First-principles data

Those unreacted Si-H bonds that were held in place (8 per cell) around the step AsH3(g) → AsH2* + H* (at two bonded surface atoms (bare Si and bare Si)) on otherwise H-covered Si(110) (1.3 nm² cell) was studied in finite-field PBEsol (remark: not checked against measurements; the product may have lower forms; each bond is taken as a local mode), where its total IR intensity of their stretching modes after the reaction step (electric field normal to the surface) equals 49 km/mol. Those unreacted O-H bonds that were held in place (3 per cell) around the step OH* + EtSH → SEt* + H2O on hydroxylated m-HfO₂(-111) with 2.3 terminal and 2.3 bridging OH groups per nm² (1.3 nm² per periodic cell) was studied in finite-field PBEsol (remark: not checked against measurements; each bond is taken as a local mode), where its total integrated IR intensity of their stretching bands before the step (out-of-plane polarization) equals 62 km/mol.